Calculated properties

AlGa3TeSeS2 (P1, triclinic), P1 atomic arrangement with 0% mixed pairs by HSE06+D3 → computed bandgap 1.92 eV
K2TaBiSe6 (R3, rhombohedral) by LDA (remark: doubtful: the cells may differ in a second way, such as a distortion that only some of them made, so their differences needn't come from the stated change) → DOS near E_F (about ±0.2 eV) 0.603 states/eV per atom
NbMoSeTe3 (P-6m2), -2.25% uniaxial strain along [1-100], other dimensions held by rev-vdW-DF2 → DOS near E_F (about ±0.4 eV) 0.559 states/eV per atom, E_strain 4.617 meV atom⁻¹, uniaxial stress (+ tensile, − compressive) -2.489 GPa
Ta2Ni2Au (P4/mbm, tetragonal) by EAM (force field) → lowest optical-branch frequency at the BZ center (negative for an imaginary mode) 53.51 cm^-1
FeNi3 (I4/mmm) by HSE → total magnetic moment per atom 1.38 μB/atom [observed: FeNi3 (Cu3Au type, Pm-3m): saturation moment per atom = 1.2 μB (0 K, ordered state)]
PbO2 (I41/amd, tetragonal), biaxially strained by +3% in the (100) plane by HSEsol (remark: doubtful) → computed bandgap 0.52 eV [observed: unstrained PbO2 (β, P42/mnm): optical gap = 1.7 eV]
Sn3Pb3Se5Te (P4mm) by PET-OMAD-S (machine-learned potential) → lowest optical-branch frequency at the BZ center (negative for an imaginary mode) -44.24 cm^-1
NiCu4Al2 (I4mm, tetragonal) by EAM (force field) (remark: doubtful: it relaxed to a cell whose proportions differ from the given one's by over 8%) → lowest optical-branch frequency at the BZ center (negative for an imaginary mode) 77.04 cm^-1
SrCa3Cu4 (P3m1, trigonal), uniaxial strain ∥ [1-100]: -2% by r²SCAN → average transverse strain 0.627 %
Cu2AuInTiSe4 (P-42m, tetragonal) by HSE → average volume per atom 25.6 Å³/atom
TaNb4Ru5 (P2/m, monoclinic), uniaxial strain ∥ [001]: +2.4%, transverse dimensions constant by GGA-PBEsol → DOS near E_F (about ±0.2 eV) 0.671 states/eV per atom, uniaxial stress (+ tensile, − compressive) 8.643 GPa
FeCo3Ni3 (P63/m) by r²SCAN → DOS near E_F (about ±0.4 eV) 0.666 states/eV per atom, spin polarization near the Fermi level -58.01 %, largest on-site spin moment 2.992 μB
VPt (P4/nmm) by LDA → DOS near E_F (about ±0.2 eV) 0.856 states/eV per atom, mean carrier speed at the Fermi energy 3.492 10⁵ m/s
Zr4MoIr3 (I4/mmm, tetragonal) by r²SCAN → formation enthalpy -0.77 eV/atom
CaV2O6 (P-31m, trigonal) by HSE → theoretical density 3.733 g/cm^3, ⟨d_NN⟩ 1.913 Å, cell length a 4.910 Å, lattice parameter c 5.070 Å, average distance from the Ca site to its 6 nearest neighbors 2.395 Å
Mn2Al (I4/mmm) by GGA-PBEsol → DOS near E_F (about ±0.2 eV) 0.869 states/eV per atom, mean carrier speed at the Fermi energy 2.218 10⁵ m/s, G_Hill 142.8 GPa, aggregate Young's modulus Y (VRH) 353.8 GPa, single-crystal elastic constant C11 396.3 GPa, single-crystal elastic constant C12 120.9 GPa